DFT results

According to r²SCAN, Zr on the Nb site (Zr_Nb) in TaNbN in P-3m1 (substitution level 1/8) has a unit cell dimension a of 3.110 Å, a cell length c of 9.777 Å, an average distance from the dopant site to its 3 nearest neighbors of 2.211 Å and a volumetric strain based on volume per atom of 1.010 %.